DFT results

Calculations on hydroxylated monoclinic ZrO2(-111), with 4.5 bridging OH per nm², after adsorbing 3.0 HCl per nm² (1.33 nm² cell) with r2SCAN+rVV10 (remark: a rebuilt layer, which a real surface needn't reach; from a provisional projection) yield an ICOHP(Cl-Zr), mean for added Cl bonded to 1 Zr of -3.06 eV and a mean Cl-Zr bond order (ICOBI) for added Cl bonded to 1 Zr of 0.49.

Calculations on an ordered monolayer of the carboxylic acid C12H22O2 (R-COOH → RCOO* + ½ H2, R = undec-10-enyl) on clean tungsten (110) surface (4.72 molecules per nm², 1 per cell) with rev-vdW-DF2 (remark: a carboxylate has bent over, and binds through its carbon too) yield a number of gauche defects in the tails of 0 per cell, an average number of bonds anchoring the adsorbate to the surface of 6 per molecule, an average adsorbate–substrate bond length d(O–W) of 2.18 Å and an average adsorbate–substrate bond length d(C–W) of 2.47 Å.

With r2SCAN+rVV10//rev-vdW-DF2, we obtain for the dissociation of adsorbed CH₃OH into adsorbed CH₃O and H on Ru(0001) with 1.3 preadsorbed Cp ligands per nm² (1.59 nm² cell) (remark: not checked against measurements) a reaction energy with each species adsorbed separately of -0.75 eV.

With RPBE//rev-vdW-DF2, we obtain for the reaction 2 MoCl5(g) + 10/3 (CH3)2NNH2(g) → Mo2N(s) + 10/3 CH3NCH2(g) + 7/6 N2(g) + 10 HCl(g) (remark: this method missed its lab check, putting depositions too far uphill) a ΔE_elec of reaction of 1.24 eV, a Gibbs free energy change at 200 °C for gaseous reactants and products each at 1 bar of -6.19 eV, a Gibbs free energy change at 300 °C for gaseous reactants and products each at 1 bar of -7.46 eV and a Gibbs free energy change at 400 °C for gaseous reactants and products each at 1 bar of -8.74 eV.